Calculated properties

TmNi4P2 [P42/mnm] was studied in r2SCAN (remark: 4f moments left out), where its net magnetization equals 0.00 μB per atom.

Ca8Pa7TeF48 [I4mm] was studied in r2SCAN (remark: the magnetic order is undecided), where its net magnetization equals 0.11 μB per atom.

FeCr2N3 [C2/m] was studied in r2SCAN, where its net magnetization equals 0.00 μB per atom.

Within r2SCAN, TaSbO4 [Pnna] is found to have a net magnetization of 0.00 μB per atom.

Within r2SCAN, Mo3Ir [Pm-3n] is found to have a net magnetization of 0.00 μB per atom.

SrCa2F6 [I4/mmm] was studied in r2SCAN, where its net magnetization equals 0.00 μB per atom.

Within r2SCAN+U, brannerite-type MnV2O6 [C2/m] (remark: the magnetic order is undecided) is found to have a net magnetization of 0.56 μB per atom.

Within r2SCAN+rVV10, La3GeTe2 [Fddd] is found to have a net magnetization of 0.00 μB per atom.

Mn3Al2B [P4132] was studied in r2SCAN, where its net magnetization equals 1.29 μB per atom.

Ti6GaGe5Sb4Te2 [Pmm2] was studied in r2SCAN, where its net magnetization equals 0.00 μB per atom.

Na3LaMo4O12 [Im-3] was studied in r2SCAN, where its net magnetization equals 0.00 μB per atom.

Within r2SCAN, ScHf3Zr2C4N2 [Pmma] is found to have a net magnetization of 0.00 μB per atom.

Within r2SCAN+rVV10, TlIn2F7 [Cmmm] is found to have a net magnetization of 0.00 μB per atom.

Within r2SCAN, ZrAgH [P4/nmm] is found to have a net magnetization of 0.00 μB per atom.

In2V3Cl8 [R-3m] was studied in r2SCAN+rVV10 (remark: the magnetic order is undecided), where its net magnetization equals 0.00 μB per atom.

K2Ir8BeAl5Ge2 [I4/mmm] was studied in r2SCAN, where its net magnetization equals 0.00 μB per atom.